Au2Sb (P63/mmc) by rVV10 (remark: doubtful: it includes the strain energy of another functional's geometry) → enthalpy of formation 0.04 eV per atom
Cu2HgSnTe4 (I-42m), Be substituting for Cu, 1 in 8 by DFT (r2SCAN) → energy of substitution 0.16 eV